Compound; Case; Method; Remark; Thermochemical onset at 0 K [eV]
the gas-phase dissociative electron attachment e⁻ + GeMe3(dmae) → GeMe3⁻ + dmae; dmae: 2-dimethylaminoethoxo; ωB97M-V//ωB97X-D3(BJ); not checked against measurements; 2.79
gas-phase dissociative ionization e⁻ + SiBr(NMe2) → Si(NMe2) + Br⁺ + 2 e⁻; -; ωB97M-V//ωB97X-D3(BJ); not checked against measurements; 15.54
dissociative electron attachment to gas-phase AlH2(CF3) yielding H⁻ and AlH(CF3); -; B2GP-PLYP-D3(BJ)//ωB97X-D3(BJ); not checked against measurements; 3.00
gas-phase dissociative ionization e⁻ + SnCl4(NCMe) → SnCl4⁺ + MeCN + 2 e⁻; NCMe: acetonitrile; r²SCAN-D4//ωB97X-D3(BJ); not checked against measurements; 11.31
the gas-phase ion-pair formation e⁻ + TiCl2(NEtMe) → TiCl(NEtMe)⁺ + Cl⁻ + e⁻; -; PBE0-D3(BJ)//ωB97X-D3(BJ); not checked against measurements; 7.60
the gas-phase dissociative electron attachment e⁻ + GeF4(PMe3) → GeF3(PMe3)⁻ (as loosely held pieces) + F; -; ωB97M-V//ωB97X-D3(BJ); not checked against measurements; 1.81
gas-phase dissociative electron attachment e⁻ + ZnMe(OH) → ZnMe + OH⁻; -; r²SCAN-D4//ωB97X-D3(BJ); not checked against measurements; 2.65
the gas-phase dissociative electron attachment e⁻ + Al(SiH3)2 → Al(SiH3)⁻ + SiH3; -; r²SCAN-D4//ωB97X-D3(BJ); not checked against measurements; 0.93
dissociative electron attachment to gas-phase SbOCl yielding SbO⁻ + Cl; -; r²SCAN-D4//ωB97X-D3(BJ); not checked against measurements; 1.84
gas-phase dissociative electron attachment e⁻ + AlBr3(NHMe2) → AlBr3⁻ + HNMe2; -; r²SCAN-D4//ωB97X-D3(BJ); not checked against measurements; 0.14
gas-phase dissociative ionization e⁻ + GaCl(OMe) → Ga(OMe)⁺ + Cl + 2 e⁻; -; B2GP-PLYP-D3(BJ)//ωB97X-D3(BJ); not checked against measurements; 11.18
the gas-phase dissociative electron attachment e⁻ + SnCl2(NH3) → SnCl(NH3) + Cl⁻; -; CCSD(T)//ωB97X-D3(BJ); not checked against measurements; 0.62
dissociative electron attachment to gas-phase C2F5 yielding F⁻ and CF3CF; parent molecule: pentafluoroethyl radical; ωB97M-V//ωB97X-D3(BJ); not checked against measurements; 1.38
Ti⁺ + O⁻ ion-pair channel in gas-phase electron–TiO collisions; -; PBE0-D3(BJ)//ωB97X-D3(BJ); not checked against measurements; 11.97
gas-phase dissociative ionization e⁻ + BH(OEt) → B(OEt)⁺ + H + 2 e⁻; -; PBE0-D3(BJ)//ωB97X-D3(BJ); not checked against measurements; 11.10
the gas-phase dissociative electron attachment e⁻ + SiCpCl → SiCp⁻ (rearranged) + Cl; -; ωB97M-V//ωB97X-D3(BJ); "not checked against measurements; a ground state's spin is unsure"; 3.95
dissociative electron attachment to gas-phase ClO3 yielding ClO2⁻ + O; -; CCSD(T)//ωB97X-D3(BJ); not checked against measurements; -0.64
gas-phase dissociative ionization e⁻ + GeMe3(NSi2H6) → GeMe2(NSi2H6)⁺ + CH3 + 2 e⁻; -; PBE0-D3(BJ)//ωB97X-D3(BJ); not checked against measurements; 9.42
formation of the AsCl3⁺/O⁻ ion pair in electron collisions with free AsOCl3 molecules; -; PBE0-D3(BJ)//ωB97X-D3(BJ); not checked against measurements; 11.76
NH2⁺ + CoCl2 + 2e⁻ fragmentation channel of gas-phase CoCl2(NH2) under electron impact; -; ωB97M-V//ωB97X-D3(BJ); not checked against measurements; 12.35
gas-phase dissociative electron attachment e⁻ + B(OMe) → B + OCH3⁻; -; B2GP-PLYP-D3(BJ)//ωB97X-D3(BJ); not checked against measurements; 4.72
gas-phase dissociative ionization e⁻ + SiH3Ph → SiH3⁺ + Ph + 2 e⁻; -; ωB97M-V//ωB97X-D3(BJ); not checked against measurements; 12.17
gas-phase dissociative electron attachment e⁻ + ZrCp2Cl → ZrCpCl⁻ + Cp; -; B2GP-PLYP-D3(BJ)//ωB97X-D3(BJ); "not checked against measurements; a ground state's spin is unsure"; 3.98
formation of the Si(OSiH3)⁺/Cl⁻ ion pair in electron collisions with free SiCl(OSiH3) molecules; -; B2GP-PLYP-D3(BJ)//ωB97X-D3(BJ); not checked against measurements; 7.27